r2SCAN run on V5MoAl2 (P-4m2, #115) finished: C11 = 301 GPa, C12 = 116 GPa, C13 = 115 GPa, C33 = 313 GPa, C44 = 41.0 GPa, C66 = 55.2 GPa